Ti5RhGa2 (I4/mmm) / DFT (r2SCAN) / d ln μ/d ln V of the magnetic moment μ: 6.76 / bulk modulus: 137 GPa
CaHfZn<sub>17</sub> intermetallic (R3m) / DFT (r2SCAN) / principal EFG component V<sub>zz</sub> at the Ca site: 0.25 ×10²¹ V/m² / asymmetry parameter of the electric field gradient at Ca: 0.00 / abs(C<sub>Q</sub>) for Ca: 0.250 MHz / highest-frequency Ca NQR line: 0.053 MHz / principal EFG component V<sub>zz</sub> at the Hf site: -0.08 ×10²¹ V/m² / asymmetry parameter of the electric field gradient at Hf: 0.00
potassium yttrium plutonium oxide (K<sub>4</sub>YPu<sub>3</sub>O<sub>12</sub>) (I4/mmm) / DFT (r2SCAN) / Pu–O nearest-neighbor distance: 1.99 angstrom / Y–O nearest-neighbor distance: 2.25 angstrom / K–O nearest-neighbor distance: 3.01 angstrom
barium iridium oxide (Ba<sub>2</sub>Ir<sub>3</sub>O<sub>10</sub>) (C2/m) / DFT (r2SCAN) / d ln μ/d ln V of the magnetic moment μ: 0.93 / bulk modulus: 129 GPa
InSn4Te5 (Immm) / r2SCAN+rVV10 / unscreened Drude plasma energy: 2.80 eV / minimum unscreened plasma energy over polarizations: 2.68 eV / lowest bulk plasmon energy: 14.58 eV / plasmonic quality factor −ε<sub>1</sub>/ε<sub>2</sub> at 633 nm: 0.46 / solar energy absorption of an opaque layer: 35 % / visible light transmittance of a 10 nm film: 13 %
barium samarium osmium oxide (Ba<sub>2</sub>SmOsO<sub>6</sub>) (Fm-3m) / DFT (r2SCAN) / abs(C<sub>Q</sub>) for O: 2.73 MHz / highest-frequency O NQR line: 0.819 MHz
strontium zinc rhodium oxide (Sr<sub>2</sub>ZnRhO<sub>6</sub>) (R-3) / DFT (r2SCAN) / density-of-states mass of conduction electrons: 2.2 m_e / N<sub>C</sub> (300 K): 8e+19 cm^-3 / gap to the next-higher conduction band in the same spin channel: 0.27 eV / valence-band hole effective mass: 2.3 m_e / hole density-of-states effective mass: 3.2 m_e / hole effective density of states (Nv) at 300 K: 1.4e+20 cm^-3
cesium chromium trichloride (CsCrCl<sub>3</sub>) (C2/c) / r2SCAN+U+rVV10 shifted to the HSE06 gap / 589 nm refractive index along an indicatrix axis inclined at 21° to a: 1.75 / refractive index at 589 nm in a direction 4° from the b axis: 1.75 / n(589 nm) at 23° from c: 1.78